1. gaseous Ru(Me-amd)3, Me-amd: N,N'-dimethylacetamidinato: PBE0-D3(BJ) shortest Ru-N bond in the coordination sphere of the central atom 2.065 Å, maximum centre–ligand Ru–N bond distance 2.069 Å, partial charge on the central Ru from IAO population analysis 1.01 e, net Bader charge on the Ru center 1.40 e
2. gaseous Ru(nacnac)2, nacnac: N,N'-dimethyl-2,4-pentanediiminato: PBE0-D3(BJ) (remark: a ground state's spin is unsure) shortest Ru-N bond in the coordination sphere of the central atom 1.967 Å, maximum centre–ligand Ru–N bond distance 1.982 Å, partial charge on the central Ru from IAO population analysis 0.67 e, net Bader charge on the Ru center 1.02 e